Calculated properties

formula; symmetry; system; theory; result
4H-SiC; P63mc; Ni on Si's site, on the 2b site with 4 C neighbours at a mean 1.89 Å; r²SCAN; "closest nickel–carbon distance, charge state -1 1.97 angstrom; displacement of Ni from the lattice site in charge state -1 0.01 angstrom; closest nickel–carbon distance, charge state -2 2.00 angstrom; displacement of Ni from the lattice site in charge state -2 0.05 angstrom"
C; Fd-3m; interstitial Ni; r²SCAN; "closest nickel–carbon distance, charge state +1 1.65 angstrom; closest nickel–carbon distance, charge state 0 1.71 angstrom"
B₄C; Cm; Niᵢ; r²SCAN; "closest nickel–carbon distance, charge state +2 2.01 angstrom; closest nickel–boron distance, charge state -2 1.94 angstrom"